Computed values

* B2NP (R3m), +2.4% uniaxial strain along [0001]: PBEsol strain-induced change in total energy 8.665 meV per atom, uniaxial stress (tension positive) 13.22 GPa
* trigonal Al3PAs2 (P3m1, No. 156), biaxial ε_∥ = +2.4%, (0001) plane: GFN1-xTB (tight binding) strain-induced change in total energy 10.14 meV per atom, half-trace of the in-plane stress tensor (compression negative) 3.002 GPa
* CaCu5-type NdPt5, +2% [0001] uniaxial strain: SevenNet-l3i5 (machine-learned potential) strain-induced change in total energy 5.513 meV per atom, uniaxial stress (tension positive) 4.666 GPa
* tetragonal ZrOS (P4/nmm, No. 129), -3% [110] uniaxial strain: PBEsol strain-induced change in total energy 11.30 meV per atom, uniaxial stress (tension positive) -9.108 GPa